Calculated properties

With r²SCAN+rVV10, we obtain for C18H24O2 (P-1) a shear modulus μ of 6.7 GPa, an E-modulus of 17.2 GPa, a negative ratio of transverse to axial strain of 0.29, a density of 1.28 g cm⁻³, a B of 11.6 GPa and an elastic anisotropy index Aᵁ of 4.5.